Computed values

ordered Sc0.75In0.25N (I4/mmm) by PET-OMat-S (machine-learned potential) (remark: without LO-TO splitting) => maximum zone-center phonon frequency (no LO-TO splitting) 509 cm-1